r²SCAN gives a Mn_Al center in B2 nickel monoaluminide [Pm-3m] (remark: not checked against measurements) a triply degenerate eigenvalue of the elastic dipole tensor (> 0 for dilatation of the crystal) of 1.2 eV.

GGA-PBEsol gives Ru on Nb's site in Nb [Im-3m] (remark: this method missed its lab check) a triply degenerate eigenvalue of the elastic dipole tensor (> 0 for dilatation of the crystal) of -5.9 eV.

r²SCAN predicts that an Au_Al center in B2 ruthenium aluminide (remark: not checked against measurements) has a triply degenerate eigenvalue of the elastic dipole tensor (> 0 for dilatation of the crystal) of 6.9 eV.

r²SCAN gives a Sn_Si center in nickel disilicide [Fm-3m] (remark: not checked against measurements) a triply degenerate eigenvalue of the elastic dipole tensor (> 0 for dilatation of the crystal) of 11.4 eV.

GGA-PBEsol gives Ni on Au's site in Au [Fm-3m] (remark: this method missed its lab check) a triply degenerate eigenvalue of the elastic dipole tensor (> 0 for dilatation of the crystal) of -6.5 eV.

RPBE predicts that a Nb_W center in tungsten (remark: the same calculation in PBEsol missed its lab check) has a triply degenerate eigenvalue of the elastic dipole tensor (> 0 for dilatation of the crystal) of 3.0 eV.

RPBE gives an Ag_Cu center in copper (remark: the same calculation in PBEsol missed its lab check) a triply degenerate eigenvalue of the elastic dipole tensor (> 0 for dilatation of the crystal) of 5.1 eV.

r²SCAN predicts that a Zr_Ta center in tantalum [Im-3m] (remark: the same calculation in PBEsol missed its lab check) has a triply degenerate eigenvalue of the elastic dipole tensor (> 0 for dilatation of the crystal) of 5.0 eV.

GGA-PBEsol gives a Cl_C center in B1 titanium carbide (remark: not checked against measurements) a triply degenerate eigenvalue of the elastic dipole tensor (> 0 for dilatation of the crystal) of 16.4 eV.

GGA-PBEsol gives a Ga_Ti center in titanium nitride (remark: not checked against measurements) a triply degenerate eigenvalue of the elastic dipole tensor (> 0 for dilatation of the crystal) of 1.6 eV.

GGA-PBEsol gives a Ge_Ir center in iridium (remark: this method missed its lab check) a triply degenerate eigenvalue of the elastic dipole tensor (> 0 for dilatation of the crystal) of 0.8 eV.

DD-r²SCAN gives Ge on Zn's site in zinc-blende ZnS [F-43m] (in its lowest form at each charge) (remark: not checked against measurements) an elastic dipole P at charge +1, Fermi level at the valence band maximum, with Pij = P δij (positive for expansion of the host) of 5.1 eV.

GGA-PBEsol predicts that a Hf_Rh center in rhodium metal (remark: this method missed its lab check) has a triply degenerate eigenvalue of the elastic dipole tensor (> 0 for dilatation of the crystal) of 10.2 eV.

HSE gives As on B's site in cubic BAs [F-43m] (in its lowest form at each charge) (remark: not checked against measurements) an elastic dipole P at charge +2, Fermi level at the valence band maximum, with Pij = P δij (positive for expansion of the host) of 15.5 eV.

RPBE predicts that Cr on Sc's site in L12 Al3Sc [Pm-3m] (remark: not checked against measurements) has a triply degenerate eigenvalue of the elastic dipole tensor (> 0 for dilatation of the crystal) of -4.1 eV.

r²SCAN predicts that a V_N center in boron nitride [F-43m] (minimum-energy configuration at every charge state) (remark: not checked against measurements) has an elastic dipole P at charge +1, Fermi level at the valence band maximum, with Pij = P δij (positive for expansion of the host) of -1.8 eV.